When O vacancy in LuTaO4 [P2/c] is calculated with r2SCAN, against HSE06's band edges, the oxygen vacancy donor level below the conduction band minimum is 1.96 eV, the ionization energy of the deepest defect level, measured from the nearer band edge is 1.96 eV and the defect acceptor level above the valence band edge is 4.93 eV.